scheelite SrWO4 [I41/a] was studied in r²SCAN (on a learned potential's structures, which DFT didn't relax again where its forces were small, with any size correction from that potential's own relaxations), where its migration energy E<sub>m</sub> for 3D diffusion of H_i equals 0.48 eV.

Within r²SCAN (on a learned potential's structures, which DFT didn't relax again where its forces were small, with any size correction from that potential's own relaxations), orthorhombic Y<sub>3</sub>AlO<sub>6</sub> [Cmc2<sub>1</sub>] (remark: here with no correction for the supercell's size) is found to have a migration energy E<sub>m</sub> for 3D diffusion of H_i of 0.691 eV.

monoclinic strontium zinc tungstate was studied in r²SCAN (on a learned potential's structures, which DFT didn't relax again where its forces were small, with any size correction from that potential's own relaxations), where its migration energy E<sub>m</sub> for 3D diffusion of H_i equals 0.58 eV.

Within r²SCAN (on a learned potential's structures, which DFT didn't relax again where its forces were small, with any size correction from that potential's own relaxations), orthorhombic strontium calcium orthosilicate [Pnma] (ion: H, by: interstitial, directions: 3) is found to have a migration energy E<sub>m</sub> for 3D diffusion of H_i of 0.977 eV.

orthorhombic Mn<sub>3</sub>SiO<sub>4</sub>F<sub>2</sub> [Pnma] was studied in r²SCAN+U (on a learned potential's structures, which DFT didn't relax again where its forces were small, with any size correction from that potential's own relaxations), where its migration energy E<sub>m</sub> for 3D diffusion of H_i equals 1.109 eV.

Within r²SCAN (on a learned potential's structures, which DFT didn't relax again where its forces were small, with any size correction from that potential's own relaxations), Sr2MgUO6 [P21/c] is found to have a migration energy E<sub>m</sub> for 3D diffusion of H_i of 0.357 eV.

monoclinic Ca<sub>2</sub>Ti<sub>3</sub>O<sub>8</sub> [C2/m] (ion: H, by: interstitial, directions: 3) was studied in r²SCAN (on a learned potential's structures, which DFT didn't relax again where its forces were small, with any size correction from that potential's own relaxations), where its migration energy E<sub>m</sub> for 3D diffusion of H_i equals 0.937 eV.

cubic ScCo [Pm-3m] was studied in r²SCAN (on a learned potential's structures, which DFT didn't relax again where its forces were small, with any size correction from that potential's own relaxations), where its migration energy E<sub>m</sub> for 3D diffusion of H_i equals 0.791 eV.

tetragonal Ba<sub>3</sub>TiO<sub>5</sub> [I4/mcm] was studied in r²SCAN (on a learned potential's structures, which DFT didn't relax again where its forces were small, with any size correction from that potential's own relaxations), where its migration energy E<sub>m</sub> for 3D diffusion of H_i equals 1.343 eV.

Ca3Al2O6 [I4/mmm] was studied in r²SCAN (on a learned potential's structures, which DFT didn't relax again where its forces were small, with any size correction from that potential's own relaxations), where its migration energy E<sub>m</sub> for 3D diffusion of H_i equals 0.68 eV.

Within r²SCAN (on a learned potential's structures, which DFT didn't relax again where its forces were small, with any size correction from that potential's own relaxations), MgGaAlO4 [Imma] (ion: H, by: interstitial, directions: 3) is found to have a migration energy E<sub>m</sub> for 3D diffusion of H_i of 0.495 eV.

Within r²SCAN+U (on a learned potential's structures, which DFT didn't relax again where its forces were small, with any size correction from that potential's own relaxations), trigonal gadolinium ferroborate [P3<sub>1</sub>21] is found to have a migration energy E<sub>m</sub> for 3D diffusion of H_i of 0.844 eV.